{"formula": "gas-phase protolysis Ir(EtCp)(chd) + N2H4 → Ir(NH2NH)(chd) + EtCpH", "case": "EtCpH: 1-ethylcyclopentadiene, chd: 1,3-cyclohexadiene", "xc": "ωB97X-D3(BJ)", "Ir-C distance (reacting bond in the first reactant) [Å]": 2.19, "Ir-C Mayer bond order (reacting bond in the first reactant)": 2.12, "Hirshfeld charge on the Ir in the first reactant [e]": 0.15, "H-N distance (reacting bond in the second reactant) [Å]": 1.02, "H-N Mayer bond order (reacting bond in the second reactant)": 0.99}
{"formula": "reactant complex of the gas-phase ligand exchange IrCp(CO)2 + Al(CH3)3 → Ir(CH3)(CO)2 + Al(CH3)2Cp", "case": "multiplicity: singlet", "xc": "ωB97X-D3(BJ)", "Ir-C distance (bond that the reaction breaks) [Å]": 2.23, "Ir-C Mayer bond order (bond that the reaction breaks)": 1.86, "Al-C distance (bond that the reaction breaks) [Å]": 1.98, "Al-C Mayer bond order (bond that the reaction breaks)": 1.03, "Ir-C distance (bond that the reaction forms) [Å]": 3.66, "Ir-C Mayer bond order (bond that the reaction forms)": 0.00}